At the r²SCAN+rVV10 + harmonic transition-state theory on rescaled r²SCAN geometries and vibrations level, interstitial B (Bᵢ) diffusion in orthorhombic titanium disilicide (TiSi₂) (space group #70) (with a the shortest axis and c the longest, in the fastest direction, along [010]) (remark: not checked against measurements) shows a log10 diffusivity (m²/s, T = 100 °C) of -29.1, a log10 diffusivity (m²/s, T = 400 °C) of -18.7, a log10 diffusivity (m²/s, T = 800 °C) of -13.9, an apparent activation energy of the diffusion coefficient at 400 °C of 1.72 eV and a base-10 logarithm of the Arrhenius prefactor for diffusion in m²/s at 400 °C of -5.8.